Within a learned potential, on a structure that it relaxed and DFT didn't, C2Cl2Zr3 (space group P-3m1, #164) (partner: Cu(111), face: (0 0 1)) is found to have a work of adhesion to Cu(111) by a learned potential, on a structure that it relaxed and DFT didn't of 0.34 J/m² and a wetting ratio with Cu(111) by a learned potential, on a structure that it relaxed and DFT didn't of 0.10.